Calculated properties

Formula	Symmetry	Case	Functional	Remark	Density of states within about 0.2 eV of the Fermi level [states/eV per atom]
Mn4Cu	R-3m	(10-11) surface, 8.5 Å film	r2SCAN meta-GGA	doubtful	1.175